{"compound": "NaPd4Sn4", "space_group": "I4/m", "method": "r²SCAN", "mass density [g/cm³]": 7.37, "decomposition energy (negative if stable) [meV atom⁻¹]": 125, "atomisation energy per atom [eV atom⁻¹]": 3.75, "DOS(EF) [per eV per atom]": 0.36}
{"compound": "LiGa6Si", "space_group": "R-3m", "method": "r2SCAN+rVV10", "average volume per atom [A^3/atom]": 19.7}
{"compound": "AgCuInGaTe4", "space_group": "I-4", "system": "temperature: 900, bands: hse06, carriers: holes, doping: 19", "method": "strained cells' levels (r2SCAN, without spin-orbit coupling)", "hole deformation potential [eV]": 2.5}
{"compound": "LiGaTi2O6", "space_group": "Cm", "method": "r²SCAN", "rigidity modulus [GPa]": 72, "Young's modulus E [GPa]": 190}
{"compound": "CaCd3Ti2Sn2O12", "space_group": "P1", "system": "(100) slab", "method": "r²SCAN", "surface energy γ [J m⁻²]": 1.24}
{"compound": "PtPHSe", "space_group": "Pc", "method": "r2SCAN with the gap of HSE06, with independent particles", "extinction coefficient k of the film at 248 nm": 1.99, "thin-film refractive index (n) at λ = 248 nm": 2.93}
{"compound": "NaCuO2 (sodium cuprate(III))", "space_group": "Pnnm", "system": "(100) slab", "method": "r²SCAN", "surface energy γ [J m⁻²]": 0.42}
{"compound": "wurtzite beryllium telluride", "lab value": "BeTe (zinc blende, F-43m): band gap 2.8 eV (300 K, indirect, optical reflection)", "method": "evGW0", "calculated band gap [eV]": 3.53}
{"compound": "Zr3Ti5Re", "space_group": "P1", "method": "r²SCAN", "average volume per atom [A^3/atom]": 18.9}
{"compound": "MgCd2As2", "space_group": "P4_2/nmc", "system": "(001) slab", "method": "r2SCAN+rVV10", "surface energy γ [J m⁻²]": 0.72}
{"compound": "Ba2LaLuAl2O8", "space_group": "P2_1", "method": "r²SCAN", "E_f [eV atom⁻¹]": -3.39}
{"compound": "patrónite (vanadium tetrasulfide)", "method": "r2SCAN+rVV10 with independent particles and HSE06's gap, at 589 nm", "refractive-index anisotropy Δn at 589 nm (when below the direct energy gap)": 0.366, "refractive index at 589 nm (for photon energies below the direct gap)": 2.72}